crystal & case & method & remark & ¹¹⁵In nuclear quadrupole coupling constant (C_Q) [MHz] \\
\hline
a-InGaZnO4 & In atom (bonded to 5 O; 2.48 Å from the defect) at interstitial H (charge -1; as a hydroxyl; nearest metals In at 2.5 Å, In at 2.5 Å, In at 2.6 Å, Zn at 2.9 Å and Ga at 3.1 Å) & LAK on r²SCAN geometries & such values missed their lab check, which had only other elements; a learned potential made the glass; metals trap two of the electrons, and in HSE06 such forms are almost never as stable as charge +1; includes a lasting rearrangement of the glass; the sign means little, as η is near 1 & 301 \\